With VASP (PBE), we obtain for Al/Al(100) at −2% strain, 270 K and 0.05 ML/s a step-down barrier E_down of 0.279 eV, a log10 of the island density in cm⁻² of 12.50, a proportion of seed left uncovered after 1 monolayers of 2.27 % and a fraction of atoms incorporated into the seed layer by exchange of 0.0 %.
With VASP (PBE), we obtain for Cu grown on Pd(100) at 300 K with a deposition rate of 0.01 ML/s a step-down barrier E_down of 0.515 eV, a log10 of the island density in cm⁻² of 13.17, a proportion of seed left uncovered after 1 monolayers of 4.34 % and a fraction of atoms incorporated into the seed layer by exchange of 0.0 %.
Calculations on Ag on Pd(100) at +2% strain, at 297 K and 0.5 ML/s with PBE yield a step-down barrier E_down of 0.493 eV.
With VASP (PBE), we obtain for Ag/Ag(100) at +2% strain, 270 K and 0.1 ML/s a step-down barrier E_down of 0.600 eV, a log10 of the island density in cm⁻² of 12.56, a proportion of seed left uncovered after 1 monolayers of 31.1 % and a fraction of atoms incorporated into the seed layer by exchange of 0.0 %.
With VASP (PBE), we obtain for Au on Pd(100), at 365 K and 0.1 ML/s a step-down barrier E_down of 0.497 eV, a log10 of the island density in cm⁻² of 12.40, a proportion of seed left uncovered after 1 monolayers of 1.62 % and a fraction of atoms incorporated into the seed layer by exchange of 0.0 %.